- Cd–Xe pair (neutral atoms, isolated), zero of energy at infinitely separated atoms, lowest electronic state obtained: scalar-relativistic r²SCAN (remark: not checked against measurements) interatomic potential at 0.35 Å 9455.2 eV, interatomic potential at 0.4 Å 6597.5 eV, interatomic potential at 0.45 Å 4786.4 eV, interatomic potential at 0.5 Å 3549.3 eV, interatomic potential at 0.6 Å 2009.0 eV, interatomic potential at 0.7 Å 1177.0 eV
- a-InGaZnO4 model prepared by cooling at 3 K/ps, 12 O atoms (those within 4 Å of the defect) at an O vacancy (charge 0; the missing O was bonded to 1 In, 1 Ga and 2 Zn; nearest metals Zn at 1.7 Å, Ga at 1.8 Å, Zn at 2.3 Å, In at 2.4 Å and Zn at 2.9 Å): DFT (r2SCAN) (remark: not checked against measurements; a learned potential made the glass) average initial-state O 1s BE shift vs. the same atoms in the defect-free cell 0.11 eV
- a-SiO2 with an OH site density of 4.1 sites/nm², reaction O-H* + Ru(tmm)(CO)3 → O-Ru(CO)3(tmm·H)* (Ru(tmm)(CO)3 = tricarbonyl(trimethylenemethane)ruthenium) at a full inhibitor layer of pivalic acid (bound by tBuCOOH + OH* → C5H9O2* + H2O; 2.8 per nm²), less one molecule per cell,, in-plane cell area 1.45 nm²: rev-vdW-DF2//r²SCAN+rVV10 (remark: not checked against measurements; an unconfirmed saddle; one patch of a glass that a learned potential made; the slab has a lower form) saddle-point energy relative to the isolated reactants 1.00 eV, ΔE‡ (from the adsorbed state) 1.64 eV, TS energy on the inhibited surface relative to that on the uninhibited surface, each at its best site 0.76 eV
- Co (0001), bare, bis(dimethylamino)dimethylsilane adsorbed, 0.84 nm² slab cell, gas phase at 10 Pa: transition-state theory on rev-vdW-DF2//r²SCAN+rVV10 (remark: this method missed its lab check on desorption; crowded by its periodic images) log10 of the equilibrium site occupancy (fraction of sites) by the intact molecule at 250 °C, neglecting reactions -6.2
- non-crystalline In–Ga–Zn oxide with [In]:[Ga]:[Zn] = 1:3:2, O atom (bonded to 3 In and 1 Zn at 1.97 to 2.26 Å), melt-quench model no. 4, without defects: HSE06 on r²SCAN geometries (remark: such values missed their lab check; a learned potential made the glass) NQCC C_Q for ¹⁷O 2.61 MHz
- a-Al2O3 with an OH site density of 7.2 sites/nm², MoO2Cl2 adsorbed on a full inhibitor layer of dichlorodimethylsilane (bound by SiMe2Cl2 + H* → SiC2H6Cl* + HCl; 3.6 per nm²), less one molecule per cell,, in-plane cell area 1.11 nm²: transition-state theory on ωB97M-V//r²SCAN+rVV10 (remark: not checked against measurements; one patch of a glass that a learned potential made; the slab has a lower form; with estimated vibrations) Ea(molecular desorption, 400 °C) in the Arrhenius rate law 0.54 eV, decadic logarithm of the molecular desorption rate constant in s⁻¹ at 250 °C 11.2, decadic logarithm of the molecular desorption rate constant in s⁻¹ at 400 °C 12.4, decadic logarithm of the molecular desorption rate constant in s⁻¹ at 550 °C 13.1
- Al(acac)(CH3)2(ads) on IrAl(110) terminated by a mixed Al/Ir layer, acac: acetylacetonate: RPBE//rev-vdW-DF2 (remark: the same calculation in rev-vdW-DF2 missed its lab check; a bond is so stretched that an adsorbate may be little more than its pieces) adsorption energy (negative values indicate binding) 0.51 eV, formation energy ΔEf with respect to solid aluminum and gaseous CH4, H2O and H2 6.30 eV
- acetylacetone (enol) adsorbed on bare rutile SnO2(110), adsorbed without dissociation, 0.78/nm²: HSE06-D3//r²SCAN+rVV10 (remark: depends on the slab's thickness; at best metastable, as a reacted form is lower in r2SCAN+rVV10) E_ads (negative for stable adsorption) -2.09 eV
- Ge (Fd-3m) doped with 0.463 at.% substitutional Te (2.0×10²⁰ cm⁻³), neutral dopants in a periodic supercell, undoped r2SCAN lattice parameters, without SOC, CBM taken at L: TASK on r²SCAN geometries (remark: not checked against measurements; its carriers are neither clearly free nor bound) CBM weight on Te 1.5 %, minority-minus-majority spin splitting of the conduction band minimum (CBM) 0.024 eV
- H⁻ formation from gaseous SnHCl by electron-induced ion-pair dissociation, leaving SnCl⁺: ωB97M-V//ωB97X-D3(BJ) (remark: not checked against measurements) thermochemical onset at 0 K 8.90 eV
- bare Cu(111), Cl atom (in Cl5Si2; bonded to Si; Cl-Si 2.07 Å) of reacted Si2Cl6 (split into Cl5Si2 (on Cu) and Cl (on Cu)), coverage 1.14 per nm²: RPBE ΔSCF on r²SCAN+rVV10 geometries (remark: its lab check passed, but had no case like this; other products may be lower) Cl 2p3/2 XPS peak position on a Fermi-referenced binding-energy scale calibrated with one measured line 199.61 eV
- first intermediate in the aqueous cleavage of the Si-O bond of Si(OH)F2-OSi(OH)3 (a cluster model of SiO2) by water (helped by H3PO4), 3 further explicit waters, etchant at 1 mol/L, associative path; at this point: adduct: B3LYP-D4/C-PCM Si(central)–O(leaving) bond length 1.630 Å
- gas-phase dissociative ionization e⁻ + GeCl2(thf) → GeCl2 + THF⁺ + 2 e⁻, thf: tetrahydrofuran: B2GP-PLYP-D3(BJ)//ωB97X-D3(BJ) (remark: not checked against measurements) thermochemical onset at 0 K 10.19 eV
- ZrO2 + 3.12 at.% Ba (cation basis), orthorhombic Pbca, antipolar, with 1.56% of O sites empty to balance the dopant charge, Zr31BaO63 SQS supercell, one configuration, matched to the polar phase's (111) plane at -3% biaxial strain, own lowest-energy orientation: r²SCAN+rVV10 cell volume divided by the number of cation sites 32.97 Å³, (σxx + σyy)/2 with z along the plane normal, tensile positive -10.7 GPa
- a Ga dangling bond (backed by three N) near the interface of Si3N4 on the polar faces of Al0.25Ga0.75N, 0.6 Å into the Al0.25Ga0.75N from interface 1, the metal face, (0001), of Al0.25Ga0.75N against Si3N4: hybrid DFT (HSE06) (remark: one site in one model; the defect moves or rebonds away from this site; this method failed its lab check on Si and SiC) E(+1/-1) − EV, with EV of Al0.25Ga0.75N 2.66 eV, EC − Et (+1/-1, Al0.25Ga0.75N) 1.06 eV, trap energy ET − EV for the +1/-1 transition, with respect to the a-Si3N4 valence band 1.92 eV, Ec − E(+1/-1), amorphous Si3N4 2.53 eV
- the gas-phase dissociative electron attachment e⁻ + SnH3(OSiMe3) → SnH3⁻ + OSiMe3: r²SCAN-D4//ωB97X-D3(BJ) (remark: not checked against measurements) thermochemical onset at 0 K 1.98 eV
- amorphous In-Ga-Zn oxide (In:Ga:Zn = 10:1:1), O atom (neighbours Zn at 1.98 Å (which has 4 O), Zn at 1.99 Å (5 O), In at 2.13 Å (5 O), In at 2.14 Å (5 O)), defect-free, quenched sample 4, 1 eV broadening, energy scale calibrated to ZnO's measured peak: r²SCAN with half a core hole (remark: not checked against measurements; a learned potential made the glass) σ_peak (O K-edge absorption, 1st of 4 peaks) 1.16 Mb, cross section at the 2nd of 4 maxima in the O K-edge NEXAFS 0.67 Mb, O K-edge XANES peak cross-section (peak 3 of 4) 0.57 Mb, photoabsorption cross-section σ at O K-edge peak 4 of 4 0.74 Mb
- isolated In atom on substrate-free 1T-PtSe2 single layer with a cross-layer Se vacancy pair on nearest-neighbour top and bottom sites: rev-vdW-DF2 on r²SCAN+rVV10 geometries (remark: not checked against measurements; may not be converged; a trap on the path costs more to leave; leaving the opening costs more) out-of-plane migration barrier through the layer from the landing site 0.94 eV
- Si(111) with a full monolayer of H, one bound to each top Si atom, O atom (in C5H9O2; bonded to C, and to Si of the surface; accepting an H bond from O) of reacted acetylacetone (enol) (turned into C5H9O2 (with H from the slab, on Si)), 0.87 nm⁻² coverage: HSE06 ΔSCF on r²SCAN+rVV10 geometries (remark: not checked against measurements; other products may be lower) O 1s BE shift (ref. C-bonded O in Hacac gas) -0.86 eV
- N-doped m-HfO2 (P21/c), 3.12% of anion sites substituted, with 1.56% compensating O vacancies, lattice-matched to the (111) plane of the polar phase at -2% biaxial strain, in its own lowest-energy orientation, Hf32O61N2 supercell: DFT (r2SCAN) (remark: not checked against measurements; the monoclinic phase is strongly distorted) mean static dielectric constant at fixed strain 20.5, static permittivity normal to the film at fixed strain, with its long axis at about 55° to the film's normal, its twofold axis at about 55° to the film's normal and the normal within its acute angle 21.0, mean optical dielectric constant 4.63, minimum principal static dielectric constant (clamped, constant strain) 14.9, middle eigenvalue of the static dielectric tensor at fixed strain 20.5, highest principal static relative permittivity at constant strain 26.1
- BN on Al/Rh-terminated RhAl(110): RPBE//rev-vdW-DF2 (remark: the same calculation in rev-vdW-DF2 missed its lab check) energy of formation from BH3(g), NH3(g) and H2(g) 0.04 eV
- cubic zinc-blende GaN with 16.7% of the cations substituted by Ca and 16.7% by Ti, σ = 0, single SQS configuration, Ga32Ca8Ti8N48: r²SCAN+rVV10 (remark: not checked against measurements) ΔE relative to wurtzite 44.7 meV per formula unit
- water-induced Si–Si bond scission in the Si(OH)3-SiH2OH cluster model of silicon in aqueous solution, in neat water with 3 additional explicit waters, associative route: PBE0-D3(BJ)/SMD//B3LYP-D4 (remark: this method missed its lab check) overall free-energy barrier ΔG‡ (25 °C, largest climb from the reactants or any earlier minimum) 106.8 kJ mol⁻¹, log10 of the Eyring rate constant per bond (s⁻¹) in pure water at 25 °C -5.9
- C in Fd-3m, interstitial Si, neutral, 2 unpaired electrons, 1e20 defects/cm³: HSE06 (partly with r²SCAN force constants) + T-matrix and Boltzmann transport (remark: the same calculation in r2SCAN missed its lab check; leaves out scattering by the defect's spin or reorientation; from a small supercell, whose images affect the defect strongly) mode-averaged phonon-defect scattering rate at ν = 4 THz 1.0 ns⁻¹, mode-averaged phonon-defect scattering rate at ν = 6 THz 7.2 ns⁻¹, mode-averaged phonon-defect scattering rate at ν = 8 THz 110 ns⁻¹, mode-averaged phonon-defect scattering rate at ν = 12 THz 290 ns⁻¹, mode-averaged phonon-defect scattering rate at ν = 16 THz 230 ns⁻¹, mode-averaged phonon-defect scattering rate at ν = 24 THz 140 ns⁻¹